DFT results

O3-CoNaO2 (R-3m), under biaxial strain of -2% in the (0001) plane
functional: DFT-PBEsol
remark: doubtful
mean in-plane stress, positive in tension: -7.880 GPa

In4N2PSb (P3m1), under biaxial strain of -2% in the (0001) plane
functional: GAM
mean in-plane stress, positive in tension: -1.903 GPa

As6Hf4PbSn (I-42m), under biaxial strain of +1.6% in the (100) plane
functional: DFT (r2SCAN)
mean in-plane stress, positive in tension: 3.695 GPa

η-Mn3N2 (I4/mmm), under biaxial strain of +3% in the (001) plane
functional: DFT-PBEsol
remark: doubtful: two programs disagree under PBEsol
mean in-plane stress, positive in tension: 10.23 GPa